Formula  Space group  System  Functional  Remark  Energy of substitution [eV]
MgZn3S2Se2  P3m1  Al substituting for Zn (site 4 of 6), 1 in 18  HSE06  doubtful: it includes the strain energy of another functional's geometry  1.37
VCrB2  Amm2  W substituting for V, 1 in 7  r²SCAN  -  1.17